{"formula": "Hf3NTi", "sg": "#221", "xc": "SevenNet-0 (machine-learned potential)", "modulus of rigidity (Hill average) [GPa]": 48.66, "aggregate Young's modulus Y (VRH) [GPa]": 133.5, "elastic stiffness coefficient c11 [GPa]": 303.7, "elastic stiffness coefficient c12 [GPa]": 108.5, "elastic stiffness coefficient c44 [GPa]": 29.31, "ν_VRH": 0.372}
{"formula": "Ag3Al2La", "sg": "#191", "xc": "HSE06 hybrid DFT", "mean density of states in a window of roughly ±0.4 eV centred on EF [states/eV per atom]": 0.452}
{"formula": "RhCoZnAl", "sg": "F-43m", "case": "neutral Zn vacancy, 32-atom cell, from the pure elements", "xc": "SevenNet-l3i5 (machine-learned potential)", "formation enthalpy [eV]": 2.11}
{"formula": "CdPb2Te3", "sg": "#164", "case": "neutral Te vacancy (V(Te)) (next to 3 Cd and 3 Pb), 24 atoms per supercell", "xc": "r2SCAN+rVV10", "total spin magnetic moment of the cell [μ_B]": 0.000, "maximum local spin moment [μ_B]": 0.000}
{"formula": "Y8Ni", "sg": "P-62m", "case": "neutral Y vacancy (13-fold site), 27-atom cell, Ni-rich", "xc": "GGA-PBEsol", "formation enthalpy [eV]": 1.65}
{"formula": "CoFe5Ni4", "sg": "#83", "case": "(101) surface, 8.9-Å-thick slab", "xc": "HISS", "remark": "doubtful: it includes the strain energy of another functional's geometry", "E_surf [J/m2]": 2.04}
{"formula": "InPt4", "sg": "#87", "case": "(100) surface, 6.3-Å-thick slab", "xc": "HISS", "work function Φ [eV]": 4.98}
{"formula": "Cd4SeTe4Zn", "sg": "#119", "xc": "HSE06 hybrid DFT", "formation energy [eV/atom]": -0.62}